Compound  System  Theory  Remark  Result
unsupported 8-cation-layer (101) slab cleaved from ferroelectric o-HfO2 (Pca21)  P ∥ c, 1 × (3 O → 2 N) on each face per 36 Å² cell, ± faces defined by the as-cut P  one-shot HSE06 on r²SCAN+rVV10 orbitals and geometries  not checked against measurements; the film left that phase as it relaxed, and what it became depends on the search; the bare film is only metastable  ΔE per 3 O → 2 N substitution (vs. bare film, NH3 in, H2O out, negative if favorable) 3.349 eV
a free-standing (101) film of 5 cation layers cut from tetragonal (P42/nmc) Hf0.5Zr0.5O2  indexed on a 3.6 × 3.6 × 5.2 Å cell, Hf and Zr in alternate planes, with 4 × (O replaced by NH) on each face per 45 Å² cell  one-shot HSE06 on r²SCAN+rVV10 orbitals and geometries  not checked against measurements; the bare film is only metastable  substitution energy relative to the clean slab, per O replaced by NH, with NH3 as reactant and H2O as by-product (negative if exothermic) 0.970 eV
a free-standing (101) film of 8 cation layers cut from polar orthorhombic (Pca21) ZrO2  polar axis c, at +3% biaxial strain, with 1 × (OH⁻ added on the positive face and H⁺ added on the negative face) per 39 Å² cell  one-shot HSE06 on r²SCAN+rVV10 orbitals and geometries  not checked against measurements; the bare film is only metastable  energy of reaction of the pristine film with H2O, per charge pair formed on its faces (negative if exothermic) -2.031 eV